DFT results

Y2Be3Si6O18 in P6/mcc; DFT-r2SCAN; formation energy -3.18 eV per atom
Ca5CuBi3 in P63/mcm; r2SCAN+rVV10; theoretical band-gap energy 0.00 eV
CaPtSi in Pnma; r2SCAN+rVV10; volume 18.4 Å³/atom
Nb4PdSn2Si in I4/mcm; DFT-r2SCAN; net spin moment 0.00 μ_B/atom